YPt2Zn [P4/mmm]
functional: PET-OMat-S (machine-learned potential)
lowest zone-centre optic mode frequency (negative when imaginary): 48.93 1/cm

distrontium germanide (Sr2Ge) [Fm-3m]
functional: r2SCAN
lowest zone-centre optic mode frequency (negative when imaginary): 120.6 1/cm
direction-averaged lattice contribution to the thermal conductivity at 300 K: 3.734 W/(m K)
average lattice thermal conductivity of the isotopically pure crystal at 300 K: 3.763 W/(m K)

BaHfPb2O6 [P4mm]
functional: SevenNet-l3i5 (machine-learned potential)
remark: doubtful: it relaxed to a cell whose proportions differ from the given one's by over 8%
lowest zone-centre optic mode frequency (negative when imaginary): -64.69 1/cm

rocksalt hafnium carbide [Fm-3m], +3% equibiaxial strain in (111), other strain components zero
functional: PBEsol
lowest zone-centre optic mode frequency (negative when imaginary): 383.3 1/cm

PtAuIn [Imma]
functional: HSE06
lowest zone-centre optic mode frequency (negative when imaginary): 38.43 1/cm

EuMn2Bi2 [P-3m1]
functional: PET-OMat-S (machine-learned potential)
remark: not the ground state
lowest zone-centre optic mode frequency (negative when imaginary): 36.05 1/cm

ScGe [Cmcm], +1.6% biaxial strain in the (001) plane
functional: HSE06
lowest zone-centre optic mode frequency (negative when imaginary): 110.3 1/cm

TiAg [P4/mmm]
functional: PET-MAD-S 1.6 (machine-learned potential)
lowest zone-centre optic mode frequency (negative when imaginary): 171.6 1/cm